First-principles data

Crystal & Symmetry & Case & Functional & Remark & Result \\
\hline
Nb$_2$Mo$_2$CN$_3$ & P2/m & - & HSEsol & - & N(E) within ~0.2 eV of E$_F$ 0.196 states/eV per atom \\
PtPd$_2$Ag$_6$ & C2/m & - & DFT (PBEsol) & - & formation energy per atom 0.0 eV atom⁻¹ \\
HfZr$_2$Ga$_2$(100) & P4/mbm & slab thickness = 10.8 Å & hybrid DFT (HSE06) & doubtful: it includes the strain energy of another functional's geometry & γ$_{surf}$ 2.2 J m-2 \\
V$_2$SeS & Pmc2$_1$ & - & DFT (LDA) & doubtful: it includes the strain energy of another functional's geometry & formation energy per atom -0.9 eV atom⁻¹ \\
In$_2$STe$_2$ & Fdd2 & - & HSEsol & - & calculated maximum bandgap in the neighbourhood of the Fermi energy 1.791 eV; calculated energy gap between occupied and unoccupied states 1.791 eV \\
BaRh2Zn & R-3m & (11-20) surface, 6.6 Å film & HSEsol & - & work function φ 3.2 eV \\
LaSeO$_3$F(010) & P$\bar{1}$ & slab thickness = 13.4 Å & HSEsol & - & calculated band-gap energy 5.3 eV \\
Ta5B2Si & Fmmm & Ge substituting for Si, 1 in 4 & DFT (PBEsol) & - & N(E) within ~0.4 eV of E$_F$ 0.340 states/eV per atom \\